First-principles data

HSE06 on r2SCAN geometries predicts that an O atom (bonded to 1 In and 2 Ga at 1.85 to 2.18 Å) in amorphous In-Ga-O with In:Ga = 1:5 (quenched sample no. 6, free of defects) (remark: such values missed their lab check; a learned potential made the glass) has a C_Q (e²qQ/h) of ¹⁷O of 5.54 MHz.
LAK on r2SCAN geometries gives an In atom (bonded to 5 O and 1 H; to 6 O without the defect; 2.03 Å from the defect) at an O vacancy holding one H (charge +1; as H on metal; the missing O was bonded to 2 In and 2 Zn; nearest metals Zn at 1.8 Å, In at 2.2 Å, In at 2.2 Å, Zn at 2.9 Å and Zn at 3.5 Å) in amorphous In-Ga-Zn oxide (In:Ga:Zn = 5:1:3) (remark: such values missed their lab check, which had only other elements; a learned potential made the glass) a C_Q(¹¹⁵In) of 104 MHz.
HSE06 hybrid DFT predicts that a substitutional Na dopant (Na_{C}) in cubic diamond (C) (q = 0, S = 3/2, approximately Td symmetry) (remark: such values missed their lab check; not corrected for spin contamination; values under 150 MHz may be the supercell's) has an axial ZFS DSS from the spin-spin interaction alone of 0.00 MHz and a spin-spin ZFS parameter abs(ESS) of 0.00 MHz.
rev-vdW-DF2 gives Al(C2H5)I2 adsorbed on Al/Cu-terminated η2-CuAl(001) (axes b < c < a) a shortest Al–Cu bond length between adsorbate and surface of 2.37 Å, a shortest I–Al bond length between adsorbate and surface of 2.76 Å, a r(Al–C) within the adsorbate of 1.98 Å, an adsorbate C–C bond length of 1.53 Å and a r(Al–I) within the adsorbate of 2.77 Å.
DFT (PBEsol) predicts that the band of the bend of NH bonded to Al and Hf (mixed with the antisymmetric Al-N stretch of NH bonded to three Al; the lower in wavenumber of 2 such; one mode per cell) at the reacting site after the step N-H* + Hf(NEtMe)4 → N-Hf(NEtMe)3* + HNEtMe on AlN(10-10) with 1 ML NH2 atop surface Al and 1 ML H atop surface N (one per site) (A_cell = 0.9 nm²) (remark: not checked against measurements; the product may have lower forms) has a surface-normal component of the infrared intensity per cell of 0.9 km/mol.
HSE06 on r2SCAN+rVV10 geometries predicts that polar orthorhombic (Pca21) Hf0.5Zr0.5O2 with Sn on 6.25% of the cation sites (biaxially strained (-2%) (001) film, single Hf15Zr15Sn2O64 SQS, coherent polarization reversal by exchange of the polar and nonpolar spacer layers) (remark: not checked against measurements) has a ferroelectric switching energy barrier of 61.0 meV per formula unit.
r2SCAN+rVV10 predicts that one adsorbed C atom on an V(110) substrate (remark: this method missed its lab check on barriers; it may sink or react before it hops; the slab's magnetism may be an artefact) has an adatom migration barrier for hopping in the most favorable direction of 1.184 eV.
DFT (PBEsol) gives Cu diffusion along the coincidence interface between Rh (111) and the O-terminated (0001) face of α-quartz SiO2 (13:4 coincidence cell, rotation angle 13.9°, SiO2 strained by -1.5% and -1.5%) (remark: the same calculation in r2SCAN missed its lab check; an idealized interface) a migration barrier of the Cu_Rh–V_Rh complex in the [-101] direction of 2.44 eV, a migration barrier of the Cu_Rh–V_Rh complex in the [1-21] direction of 2.44 eV, a barrier to copper migration by an interstitial or interstitialcy mechanism along [-101] of 1.24 eV and a barrier to copper migration by an interstitial or interstitialcy mechanism along [1-21] of 1.24 eV.
r2SCAN meta-GGA gives an In atom (bonded to 6 O; 3.91 Å from the defect) at an O vacancy holding one H (charge +1; as H on metal; the missing O was bonded to 4 In; nearest metals In at 2.1 Å, In at 2.2 Å, In at 2.6 Å, In at 2.6 Å and In at 3.7 Å) in amorphous InGaZnO_x (In/Ga/Zn molar ratio 3/1/1) (remark: not checked against measurements; a learned potential made the glass; without the cell's charged background, about 0.2 eV higher per unit of positive charge; with the core hole its sign may differ) an initial-state In 1s core-level binding energy shift relative to the In average in the defect-free film of -0.07 eV and an initial-state ΔBE(In 1s) vs. the same atom without the defect of -0.05 eV.
optB86b-vdW on r2SCAN geometries predicts that Cr diffusing by the vacancy mechanism in N1 V2 in P-31m (substituting for V, as a complex with a vacant V site) (remark: not checked against measurements) has a solute–vacancy binding energy (positive = attractive) of 0.15 eV.
rev-vdW-DF2 on r2SCAN+rVV10 geometries predicts that V adatom on a free-standing 1H-MoTe2 monolayer containing a single top-layer Te vacancy (remark: the same calculation in r2SCAN+rVV10 missed its lab check; the top is a crossing of two electronic states) has a transition-state energy for penetration relative to the free atom of -1.57 eV and an energy of the penetration transition state referenced to the adatom on the pristine sheet of 0.45 eV.
harmonic transition-state theory on RPBE//rev-vdW-DF2 gives the elementary step SiBr2(CH3)2* + * → SiBr2CH3* + CH3* on W(110) (remark: the path may rise further; only an estimate, as no saddle converged; further bonds break past the saddle) a log₁₀(k_−1/s⁻¹), reverse step, per site with θ = 1 for each reacting adsorbate, T = 300 °C of -4.6 and a log10 of the fraction of gas-phase collisions with the surface that lead to reaction at 300 °C of -12.7.
HSE06-D3(BJ)//r2SCAN+rVV10 with a CCSD(T) cluster correction gives the etch step (*O)3Si(CH3) + Cl(g) → (*O)3Si(CH2•) + HCl(g) (Cl• taking H) on α-cristobalite SiO2(101) with 4.9 single silanols per nm² (1.63 nm² cell) (remark: not checked against measurements; the product is barely a minimum) a desorption energy of the gas-phase product of 0.23 eV.
r2SCAN meta-GGA predicts that ZnSe:Ga (F-43m, N_Ga = 3.4×10²⁰ cm⁻³, 1.56% of Zn sites) (neutral dopants arranged periodically, fixed undoped r2SCAN cell, without spin-orbit interaction) (remark: not checked against measurements) has a Fermi energy measured from the bottom of the conduction band in the dopant-free host with as many added electrons and a uniform neutralizing background of 0.878 eV.
r2SCAN meta-GGA predicts that an In atom (bonded to 4 O and 1 H; to 4 O without the defect; 2.07 Å from the defect) at interstitial H (charge -1; as H on metal; nearest metals Zn at 1.6 Å, In at 2.1 Å, In at 2.6 Å, In at 3.0 Å and In at 3.4 Å) in amorphous In-Ga-Zn oxide (In:Ga:Zn = 2:1:2) (remark: such values missed their lab check, which had only other elements; a learned potential made the glass; usually not the lowest form at this charge; the sign means little, as η is near 1) has a C_Q(¹¹⁵In) of 178 MHz and an asymmetry parameter η of the electric field gradient tensor of 0.91.
HSE06 on r2SCAN+rVV10 geometries gives AlN, layered hexagonal, buckling suppressed by constraint, cation-site dopants Ca (16.7%) and Si (16.7%) (film constrained in plane to the (0001) net of the wurtzite phase, equibiaxial strain +3%, alloy modeled by one Al32Ca8Si8N48 SQS) (remark: not checked against measurements) a valence band maximum relative to that of the wurtzite film, aligned at the anions of 0.40 eV and a conduction band minimum relative to that of the wurtzite film, aligned at the anions of 0.59 eV.
LAK on r2SCAN geometries gives an O atom (bonded to 3 In; 3.17 Å from the defect) at interstitial H (charge +1; as a hydroxyl; nearest metals In at 2.6 Å, In at 2.7 Å, In at 3.1 Å, In at 3.3 Å and In at 3.4 Å) in amorphous In2O3 (remark: such values missed their lab check; a learned potential made the glass; includes a lasting rearrangement of the glass; the sign means little, as η is near 1) a C_Q (e²qQ/h) of ¹⁷O of 3.55 MHz.
DD-PBE0 gives O interstitial in amorphous In-Ga-Zn-O (In:Ga:Zn = 2:1:1) (where the defect of charge 0 is a peroxide species, first O coordinated to Ga at 2.05 Å and In at 2.49 and 2.60 Å, second to In at 2.15 and 2.21 Å) (remark: a learned potential made the glass; not checked against measurements, and a related check on crystals missed; a single hole may be bound too weakly; one site in one model; a lower form of another sort isn't counted) a (1−/2−) CTL below the CBM of 1.87 eV and a (1−/2−) CTL above the VBM of 1.29 eV.
harmonic transition-state theory on rev-vdW-DF2 gives Ni(CH2CHCH2)(CH2CHCH)(a) → Ni(CH2CHCH2)(a) + CH2CHCH(a) at the Al-terminated Ni2Al3(10-11) surface (remark: this method missed its lab check on barriers; the saddle has no imaginary mode on a rigid slab; the barrier may be far too high, as the path may not begin at the reactant's lowest pose) a lg(k_fwd/s⁻¹) at 200 °C of 8.8, a lg(k_fwd/s⁻¹) at 300 °C of 9.7, a lg(k_fwd/s⁻¹) at 400 °C of 10.3 and a log₁₀(k_−1/s⁻¹), reverse step, per site with θ = 1 for each reacting adsorbate, T = 300 °C of 8.5.
r2SCAN+rVV10 gives the removal of one surface atom as SiO(g) on pristine CoSi2(111) slab with Si-Co-Si trilayer termination after O adsorption at 8.2 per nm² (A = 1.10 nm² per surface cell) (remark: not checked against measurements; a rebuilt layer, which a real surface needn't reach; an upper bound) an energy required for removal at the least strongly held site found, any ligands being taken from the surface of 3.88 eV.
DD-RSH-CAM predicts that Ag at the Cd position (Ag_{Cd}) in Cd1 Te1 (remark: this charge state isn't settled) has a shortest Ag–Te bond length, q = +1 of 2.77 Å and an off-center displacement of Ag (charge state +1) of 0.02 Å.
PBEsol ΔSCF on r2SCAN+rVV10 geometries predicts that a Cl atom (bonded to Si, and to Si of the surface; Cl-Si 2.34 Å, Cl-surface Si 2.24 Å) of intact adsorbed SiHCl3 on clean (0001) surface of β-Si3N4 (θ = 0.67 nm⁻²) (remark: its lab check passed, but had no case like this; the surface is metastable, as it has a lower form; at best metastable, as a reacted form is lower) has a Cl 2p3/2 core-level binding energy (CLBE, from the surface's pre-adsorption vacuum level, aligned to one measured peak) of 205.96 eV.
LAK on r2SCAN geometries predicts that an In atom (bonded to 5 O and 1 H; to 6 O without the defect; 2.02 Å from the defect) at interstitial H (charge -1; as H on metal; nearest metals Zn at 1.8 Å, In at 2.0 Å, In at 2.1 Å, Zn at 2.9 Å and Zn at 2.9 Å) in amorphous In-Zn oxide (In:Zn = 1:2) (remark: such values missed their lab check, which had only other elements; a learned potential made the glass; usually not the lowest form at this charge; includes a lasting rearrangement of the glass) has a C_Q(¹¹⁵In) of -181 MHz.
optB88-vdW//rev-vdW-DF2 predicts that Al(acac)Cl2 adsorbed on the Al termination of NiAl(100) (acac: acetylacetonate) (remark: the same calculation in rev-vdW-DF2 missed its lab check on binding energies; an adsorbate has partly split) has a ΔG_ads (harmonic approximation, 200 °C, 10 Pa) of -2.18 eV, a ΔG_ads (harmonic approximation, 300 °C, 10 Pa) of -1.86 eV and a ΔG_ads (harmonic approximation, 400 °C, 10 Pa) of -1.55 eV.
ωB97M-V/SMD//B3LYP-D4 with no outer waters predicts that [Ru(NO3)(OH)3(H2O)2]⁰(aq) (octahedral, triplet, ligand bound by 1 O; ligand, in any protonation state: nitrate) has a HOMO eigenvalue of -9.981 eV, an E(LUMO) (may correspond to a diffuse state) of -1.394 eV, a solvation energy ΔE_solv in implicit solvent of -149.5 kJ mol⁻¹ and a dipole moment of 13.02 D.
optB88-vdW//rev-vdW-DF2 predicts that adsorbed AlCl3 on Al-terminated Al3Ta(110) carrying 8.6 pre-adsorbed F per nm² (lateral cell area: 1.4 nm²) (remark: the same calculation in rev-vdW-DF2 missed its lab check on clean surfaces; the surface itself rearranges; it binds differently on the clean surface) has a ΔE_ads relative to the clean surface (positive = weaker adsorption) of 0.71 eV.
r2SCAN meta-GGA predicts that an In atom (bonded to 5 O; 3.65 Å from the defect) at an O vacancy with one H 3.3 Å away (charge -1; as H on metal; the missing O was bonded to 2 Ga and 1 Zn; the metals nearest to the vacant site are Ga at 1.6 Å, In at 2.0 Å, Ga at 2.2 Å, Zn at 3.3 Å and In at 3.7 Å) in amorphous In-Ga-Zn oxide (In:Ga:Zn = 10:1:1) (remark: such values missed their lab check, which had only other elements; a learned potential made the glass; it may ionize in a larger cell; metals trap two of the electrons, and in HSE06 such forms are almost never as stable as charge +1; includes a lasting rearrangement of the glass) has a C_Q(¹¹⁵In) of 300 MHz and an asymmetry parameter η of the electric field gradient tensor of 0.63.
r2SCAN meta-GGA predicts that an O atom (bonded to 1 In and 2 Ga at 1.81 to 2.09 Å) in amorphous InGaZnO_x (In/Ga/Zn molar ratio 2/3/1) (quenched sample no. 6, free of defects) (remark: such values missed their lab check; a learned potential made the glass) has a C_Q (e²qQ/h) of ¹⁷O of 4.45 MHz and an asymmetry parameter η of the electric field gradient tensor of 0.68.
PBEsol on HSE06 geometries gives a defect pair of Al at the La position and Al at the La position (Al_{La}–Al_{La}) in A-type La2O3 (charge +1, spin 1/2, about C1 symmetry, nucleus: La with 7 O at 2.35 to 2.88 Å, 2.75 Å from the atom with the most spin, mean of 2 alike) (remark: the isotropic part lacks core polarization) an isotropic part of the ¹³⁹La hyperfine tensor of -13.2 MHz and a ¹³⁹La dipolar hyperfine term A_dip (A∥ = A_iso + 2A_dip) of -0.51 MHz.
r2SCAN+rVV10 gives a shorted capacitor of tetragonal (P4mm) PbTiO3 (001) between Co-ended CoAl(001) electrodes (16 cation planes thick, ending in TiO2 below and PbO above, CsCl-type CoAl strained to fit the film, abrupt single-domain model, polarized away from the top interface, planes counted from the interface that the polarization points away from) (remark: not checked against measurements) a layer-resolved out-of-plane cation–anion polar shift (cation layer 13) of 0.35 Å, a layer-resolved out-of-plane cation–anion polar shift (cation layer 14) of 0.26 Å, a layer-resolved out-of-plane cation–anion polar shift (cation layer 15) of 0.31 Å and a layer-resolved out-of-plane cation–anion polar shift (cation layer 16) of 0.22 Å.
ωB97M-V/SMD//B3LYP-D4 predicts that the aqueous cleavage of the Ge-Ge bond of GeH2(GeH3)-GeH3 (a cluster model of germanium) by HF2⁻ (1 further explicit water, etchant at 1 mol/L, direct path with no adduct) (remark: this method missed its lab check; a lower path may exist; with so few waters the barrier may be far off; ωB97M-V's barriers for Ge and SiGe are far above those from measured etch rates) has a Gibbs energy of activation at 25 °C taken as the largest increase from the reactants or any preceding minimum of 141.0 kJ mol⁻¹, a log10 of the pseudo-first-order Eyring rate constant per bond in s⁻¹ at 25 °C and 1 mol/L etchant of -11.9 and a base-10 logarithm of the second-order rate constant per bond in L/(mol·s) from the Eyring equation at 25 °C and infinite dilution of -11.9.
RPBE + harmonic transition-state theory on rescaled rev-vdW-DF2 geometries and vibrations gives F diffusion from a deeper to a shallower site at Ni/Si-terminated NiSi(111) (lattice axes b < a < c, F coverage 5.2 nm⁻² (4 atoms per cell), most weakly bound adatom moved from its most stable site up to 2.15 Å deep to its most stable surface site, other adatoms remaining on the surface) (remark: not checked against measurements; metastable, as a structure with another adatom moved lies lower; a whole plane shifted sideways, so it may depend on the slab's size; the saddle leads to a state with another adatom moved) a common logarithm of the first-order rate constant (s⁻¹) at 200 °C of 10.7, a common logarithm of the first-order rate constant (s⁻¹) at 300 °C of 11.1 and a common logarithm of the first-order rate constant (s⁻¹) at 400 °C of 11.4.